{"compound": "hexagonal NbWO4", "space_group": "P-6m2, No. 187", "system": "under +1.5% of biaxial strain in the (0001) plane", "method": "PBE+D3(BJ)", "remark": "doubtful", "density of states within about 0.4 eV of the Fermi level [states/eV per atom]": 0.327}
{"compound": "FeB-type HfSi", "space_group": "Pnma", "system": "neutral Si-on-Hf antisite, 32-atom cell", "method": "AM05", "density of states within about 0.4 eV of the Fermi level [states/eV per atom]": 0.351}
{"compound": "1T-TiSSe", "system": "atomically thin sheet, 5 layers", "method": "r2SCAN+SOC", "remark": "doubtful: it includes the strain energy of another functional's geometry", "cleavage energy [J/m²]": 0.06}
{"compound": "tetragonal Ti2Ru2IrRhAl2", "space_group": "I4mm, No. 107", "system": "Co dopant on an Ir site, 1 in 4", "method": "DFT (r2SCAN)", "remark": "doubtful", "density of states within about 0.4 eV of the Fermi level [states/eV per atom]": 0.251}
{"compound": "tetragonal CsPbBr3", "space_group": "I4/mcm, No. 140", "system": "(100) surface, 8.1 Å film", "method": "DFT-PBEsol", "electron affinity [eV]": 3.50}
{"compound": "Hf2Sn2Te3SSe4", "system": "sheet", "method": "RPBE", "formation energy [eV per atom]": -0.71}
{"compound": "Hf4AgZnAl4Ga2", "space_group": "P-1", "method": "DFT-PBE", "density of states within about 0.4 eV of the Fermi level [states/eV per atom]": 0.542, "energy of mixing from Hf4AgZnAl6 and Hf4AgZnGa6 in the C2/m structure [meV/atom]": -11.17}
{"compound": "monoclinic ordered Hg0.25Zn0.75Te0.25Se0.75", "space_group": "Cm, No. 8", "method": "revPBE", "remark": "doubtful: it includes the strain energy of another functional's geometry", "energy of mixing from HgZn3Se4 and HgZn3Te4 in the Cm structure [meV/atom]": 15.20}
{"compound": "NaCu4SO3", "space_group": "P3m1", "method": "DFT-PBEsol", "density of states within about 0.4 eV of the Fermi level [states/eV per atom]": 0.358}
{"compound": "orthorhombic CrB4", "space_group": "Immm, No. 71", "system": "(110) surface, 4.9 Å film", "method": "DFT-PBEsol", "remark": "doubtful", "surface energy [J/m²]": 2.73}
{"compound": "In2Ga3As5", "space_group": "C2", "system": "(100) surface, 13.9 Å film", "method": "DFT-PBEsol", "mean distance to the nearest neighbour [Å]": 2.520, "distance between the film's outermost nuclei [Å]": 12.44, "shortest distance between two atoms [Å]": 2.432}
{"compound": "trigonal IrCuAl3", "space_group": "P3m1, No. 156", "method": "revPBE", "remark": "doubtful: it includes the strain energy of another functional's geometry", "formation energy [eV per atom]": -0.55}
{"compound": "orthorhombic ordered NbAs0.5P0.5", "space_group": "Imm2, No. 44", "system": "(100) surface, 10.0 Å film", "method": "DFT-PBEsol", "remark": "doubtful: it includes the strain energy of another functional's geometry", "surface energy [J/m²]": 2.69}
{"compound": "CdS", "space_group": "P63/mmc", "system": "(10-10) surface, 6.6 Å film", "method": "DFT (LDA)", "ionization potential [eV]": 5.82, "experimental value": "CdS (phase not stated): ionisation energy 7.26 eV (photothreshold)"}
{"compound": "monoclinic NaOH", "space_group": "P2_1/m, No. 11", "system": "(010) surface, 8.4 Å film", "method": "DFT (r2SCAN)", "surface energy [J/m²]": 0.52}
{"compound": "hexagonal LaZn3Pb2", "space_group": "P6/mmm, No. 191", "method": "revTPSS", "remark": "doubtful", "density of states within about 0.4 eV of the Fermi level [states/eV per atom]": 0.515}